First-principles data

Calculations on H in an interstitial position adjacent to an Y substitutional on Hf in HfZrO4 in Pc, #7 (polar orthorhombic phase, Hf and Zr in alternate (001) planes, charge +1, spin 1/2, about C1 symmetry, nucleus: Zr with 7 O at 2.09 to 2.27 Å, 2.11 Å from the atom with the most spin) with hybrid DFT (HSE06) (remark: the isotropic part is numerically unsure by about 3 MHz; the isotropic part lacks core polarization) yield a ⁹¹Zr hyperfine interaction tensor eigenvalue closest to zero of 10.3 MHz, a ⁹¹Zr principal hyperfine coupling constant of intermediate magnitude of 10.5 MHz and a ⁹¹Zr principal hyperfine coupling constant of largest magnitude of 11.5 MHz.